First-principles data

According to r2SCAN meta-GGA, tetragonal zirconium titanium palladium nitride Zr2TiPdN (P4/mmm) has an electron occupation of the 4d subshell per zirconium atom of 2.9, an occupied Zr 4d band center relative to the Fermi level of -2.18 eV, an electron occupation of the 3d subshell per titanium atom of 2.7, an occupied Ti 3d band center relative to the Fermi level of -1.69 eV, an electron occupation of the 4d subshell per palladium atom of 9.2 and an occupied Pd 4d band center relative to the Fermi level of -3.29 eV.

According to r2SCAN+rVV10, KSbBr4 (C2/c) has an electron DOS mass mde of 6.2 m₀, a CB effective density of states at 300 K of 3.9e+20 cm^-3, a splitting between the lowest and second-lowest conduction bands of 0.00 eV, an effective mass of holes of 3.0 m₀, a m*_DOS,h of 5.1 m₀ and a valence-band effective DOS at 300 K of 2.9e+20 cm^-3.